## In5Te [Cm, No. 8], (310) surface
r2SCAN+rVV10 results
remark: perhaps lowered by a distortion
surface energy per unit area: 0.45 J/m²

## SnSb4O12 [Pbcn, No. 60], (001) surface
r2SCAN results
remark: may be polar
surface energy per unit area: 0.74 J/m²

## PtCs2C2 [P-3m1, No. 164]
HSE06 results
enthalpy of formation: -0.11 eV/atom

## MnSr2SbO6 [I4/m, No. 87]
r2SCAN results
elastic shear modulus: 78 GPa
elastic modulus (E): 199 GPa

## Ga2CuAsSe2 [I-4m2, No. 119]
r2SCAN results
e-ph coupling parameter for 0.05 doped holes per atom using the r²SCAN functional: 0.173
logarithmic average phonon frequency ω_log at 0.05 holes per atom in r2SCAN: 10.1 meV
r2SCAN superconducting transition temperature from anisotropic theory with 0.05 holes per atom: 0.0 K
superconducting Tc at 0.05 holes/atom (r2SCAN): 0.0 K

## Y3Ni6Zn2 [Im-3m]
r2SCAN, from the optical spectrum results
plasma frequency of the conduction electrons: 2.29 eV

## Ti2Ge3 [Cmce, No. 64]
r2SCAN results
enthalpy of formation: -0.41 eV/atom

## Hf3MoZn2 [P-3m1]
r2SCAN results
phonon-limited resistivity at 300 K along the most conductive direction (r2SCAN): 50.17 micro-ohm cm
maximum-to-minimum directional resistivity ratio from the r²SCAN functional: 1.02
phonon-limited resistivity at 77 K from the Ziman formula (r2SCAN): 9.03 micro-ohm cm
temperature coefficient of the phonon-limited resistivity at 300 K: 0.353 % per K
τ_Drude (300 K, r2SCAN): 9.0 fs
unscreened plasma frequency ωp from the r²SCAN functional: 3.27 eV